First-principles data

a single NH₃ molecule on pristine unsupported hexagonal BL SiO₂ (in its well within the opening) was studied in r2SCAN+rVV10, where its average in-plane outward relaxation of the nearest O atoms away from the guest equals 0.04 angstrom and its average in-plane outward relaxation of the nearest Si atoms away from the guest equals 0.01 angstrom.